Calculated properties

- clean (0001) facet of Ru, reaction [C5H14NSi]* + Ru(dmpd)2 → dmpd* + [C5H14NSi]Ru(dmpd)* (Ru(dmpd)2 = bis(2,4-dimethylpentadienyl)ruthenium) at a full inhibitor layer of (dimethylamino)trimethylsilane (bound by SiMe3(NMe2) → SiC5H14N* + ½ H2; 1.9 per nm²), lateral cell area 1.57 nm², under 10 Pa of gas: transition-state theory on optB88-vdW//r2SCAN+rVV10 (remark: not checked against measurements; from a constrained structure, not a true saddle; with estimated vibrations) log k (base 10, k in s⁻¹) for the surface reaction from the adsorbed state at 250 °C -20.0
- clean (100) surface of TiN, reaction SiMe2(C2H4CF3)(NMe2) → C7H15F3NSi* + H* (by C-H scission, with the H going to the surface's N; SiMe2(C2H4CF3)(NMe2) = (dimethylamino)dimethyl(3,3,3-trifluoropropyl)silane), slab cell with a surface area of 1.16 nm²: RPBE//r2SCAN+rVV10 (remark: not checked against measurements) E(adsorbed products) − E(separated reactants), with the surface annealed 2.22 eV
- a-HfO2 (6.7 OH/nm²), reaction C8H11O2Si* + H2O → C8H12O3Si + H* at a full inhibitor layer of trimethoxy(phenyl)silane (bound by SiPh(OMe)3 + H* → SiC8H11O2* + CH4O; 2.5 per nm²), lateral cell area 1.19 nm², under 10 Pa of gas: transition-state theory on rev-vdW-DF2//r2SCAN+rVV10 (remark: r2SCAN+rVV10 missed its lab check on layers' densities and losses; a higher saddle may lie on the way; one patch of a glass that a learned potential made; with estimated vibrations) log k (base 10, k in s⁻¹) for the surface reaction from the adsorbed state at 250 °C 1.8
- a-SiO2 (4.1 OH/nm²), reaction O-H* + Mo(MeCp)(CO)2(NO) → O-Mo(CO)2(NO)* + MeCpH (Mo(MeCp)(CO)2(NO) = dicarbonyl(methylcyclopentadienyl)(nitrosyl)molybdenum) at a full inhibitor layer of acetic acid (bound by AcOH + OH* → C2H3O2* + H2O; 3.4 per nm²), lateral cell area 1.45 nm², under 10 Pa of gas: transition-state theory on HSE06-D3(BJ)//r2SCAN+rVV10 (remark: not checked against measurements; one patch of a glass that a learned potential made; the slab has a lower form; with estimated vibrations) log₁₀ of the net reaction rate per surface site (s⁻¹) at 150 °C, side reactions ignored -25.2, log₁₀ of the net reaction rate per surface site (s⁻¹) at 250 °C, side reactions ignored -20.6, log₁₀ of the net reaction rate per surface site (s⁻¹) at 350 °C, side reactions ignored -17.4
- clean (110) facet of W, reaction [C6H5N]H* + Ru(EtCp)2 → [C6H5N]Ru(EtCp)* + EtCpH (Ru(EtCp)2 = bis(ethylcyclopentadienyl)ruthenium) at a full inhibitor layer of aniline (bound by aniline → C6H6N* + ½ H2; 2.7 per nm²), lateral cell area 1.48 nm², under 10 Pa of gas: transition-state theory on r2SCAN+rVV10 (remark: not checked against measurements; an upper limit; with estimated vibrations) log10(A / s⁻¹) for the reaction from the adsorbed state at 250 °C 12.6, log k (base 10, k in s⁻¹) for the surface reaction from the adsorbed state at 250 °C -18.6
- Cu(100), with half a layer of Cl in fourfold hollows (c(2×2)), reaction RuO4 → RuO3* + O*, 1.01 nm² cell: optB88-vdW//r2SCAN+rVV10 (remark: not checked against measurements; other bonds change too) E(adsorbed products) − E(separated reactants), with the surface annealed -0.13 eV